With PBEsol, we obtain for the (010) surface of Ga2AlP2Sb (space group Cm) (6.0 Å film) an ionization energy of 5.19 eV. Calculations on KMnVF$_{6}$(11$\bar{2}$0) surface (space group #149) (5.5 Å thick film) with r²SCAN+rVV10 yield an ionization energy of 4.71 eV. With HSE06, we obtain for the (10-10) surface of ScAl5N6 (space group P31m) (9.6 Å film) an ionization energy of 6.68 eV. With HSE03, we obtain for the (010) surface of SrCa2Te3 (space group Immm) (9.6 Å film) an ionization energy of 4.93 eV. With PBEsol, we obtain for Al$_{5}$NP$_{3}$As(100) surface (space group #44) (7.5 Å thick film) an ionization energy of 5.19 eV. With vdW-DF2, we obtain for MgZnO$_{2}$(100) surface (space group #51) (10.6 Å thick film) an ionization energy of 5.62 eV. With HSE06, we obtain for LiSbF$_{6}$(10$\bar{1}$0) surface (space group #148) (4.5 Å thick film) an ionization energy of 8.15 eV. With HSE06, we obtain for the (10-10) surface of K2UF6 (space group P-62m) (5.7 Å film) an ionization energy of 4.88 eV. With HSE06+D3(BJ), we obtain for a sheet of LuScS$_{2}$Br$_{2}$ (space group #25) (layer count 1) an ionization energy of 7.44 eV. With LDA, we obtain for a sheet of InSbTe$_{3}$ (space group #62) (4 monolayers) an ionization energy of 5.12 eV. With rVV10, we obtain for a sheet of TiCl$_{2}$ (space group #160) (3 monolayers) (remark: doubtful) an ionization energy of 4.47 eV. With HSE06, we obtain for LaSF(11$\bar{2}$0) surface (space group #187) (8.2 Å thick film) an ionization energy of 5.94 eV. With BEEF-vdW, we obtain for Ga$_{4}$SiO$_{8}$(001) surface (space group #12) (7.5 Å thick film) an ionization energy of 6.91 eV. Calculations on Mn$_{2}$ZrWO$_{8}$(010) surface (space group #65) (3.5 Å thick film) with HSE06 (remark: not the ground state) yield an ionization energy of 8.13 eV. Calculations on TiSnS$_{4}$(001) surface (space group #14) (12.2 Å thick film) with r2SCAN yield an ionization energy of 5.60 eV. Calculations on a sheet of HfSn$_{2}$S$_{3}$Se$_{3}$ with TM (remark: doubtful) yield an ionization energy of 6.11 eV. Calculations on Ca$_{4}$GeS$_{5}$(100) surface (space group #79) (4.4 Å thick film) with HLE16 yield an ionization energy of 5.57 eV. Calculations on a sheet of Ca$_{2}$CdI$_{6}$ (space group #162) (4 monolayers) with LDA (remark: doubtful: the result may owe much to the strain of another method's geometry) yield an ionization energy of 6.68 eV. With HISS, we obtain for NaAg$_{2}$AsO$_{4}$(100) surface (space group #121) (9.9 Å thick film) an ionization energy of 7.19 eV. Calculations on Na$_{2}$HgF$_{4}$(010) surface (space group #12) (8.5 Å thick film) with BEEF-vdW yield an ionization energy of 6.48 eV. With TASK, we obtain for a sheet of Hf$_{2}$SnSe$_{6}$ (space group #162) (layer count 1) an ionization energy of 6.24 eV. Calculations on Li$_{2}$O(100) surface (space group #136) (10.7 Å thick film) with LDA yield an ionization energy of 3.52 eV. With r2SCAN, we obtain for the (11-20) surface of Zn5S2SeTe2 (space group R3m) (4.0 Å film) an ionization energy of 5.97 eV. Calculations on the (010) surface of Cu2GeS3 (space group Fdd2) (16.7 Å film) with HSE12s yield an ionization energy of 5.92 eV. Calculations on the (11-20) surface of CsYMnBr6 (space group P312) (7.0 Å film) with LDA yield an ionization energy of 6.56 eV. Calculations on SnGeO$_{4}$(100) surface (space group #47) (7.6 Å thick film) with mTASK yield an ionization energy of 6.66 eV. Calculations on SnS(001) surface (space group #19) (13.9 Å thick film) with HISS (remark: doubtful: the cells may differ in a second way, such as a distortion that only some of them made, so their differences needn't come from the stated change) yield an ionization energy of 5.16 eV. When SnS (Pnma) is measured, the ionisation energy is 4.71 eV (single crystal, 300 K, XPS). With r2SCAN, we obtain for L-Mg$_{2}$NF(110) surface (4.4 Å thick film) an ionization energy of 4.35 eV. With rev-vdW-DF2, we obtain for a sheet of InGa3Se3S (space group Pm) (1 layer) an ionization energy of 6.15 eV. With HSE12, we obtain for a neutral chlorine vacancy defect in a sheet of Ag$_{2}$HfCl$_{6}$ (simulation box of 36 atoms) an ionization energy of 5.75 eV. Calculations on the (11-20) surface of InAl3As3Sb (space group P3m1) (8.3 Å film) with HSE06 yield an ionization energy of 5.54 eV. With PBEsol, we obtain for PbSn$_{2}$S$_{2}$Se(110) surface (space group #36) (11.3 Å thick film) (remark: doubtful: the cell's symmetry or starting geometry may have kept it from a lower structure) an ionization energy of 4.49 eV.